Computed values

Calculations on an O atom (bonded to 1 In and 2 Ga; 2.92 Å from the defect) at an O vacancy holding one H (charge +1; as H on metal; the missing O was bonded to 1 In and 3 Zn; nearest metals Zn at 1.8 Å, Zn at 2.0 Å, In at 2.2 Å, Zn at 2.6 Å and Ga at 3.3 Å) in amorphous InGaZnO4 with r2SCAN (remark: not checked against measurements; a learned potential made the glass; without the cell's charged background, about 0.2 eV higher per unit of positive charge; with the core hole its sign may differ) yield an O 1s binding energy shift in the initial-state approximation, relative to the O mean in the pristine film of -0.01 eV and a defect-induced initial-state shift in the O 1s binding energy of the same atom of 0.23 eV.